Calculated properties

DFT (LDA) run on In4PAs2Sb (I-4) finished: calculated ε(lowest unoccupied) − ε(highest occupied) = 0.000 eV
r2SCANh run on Zn2SeTe (I-42m) finished: calculated electronic band gap = 2.2 eV; vs measured: ZnSe0.5Te0.5 (alloy, F-43m): band gap = 2.3 eV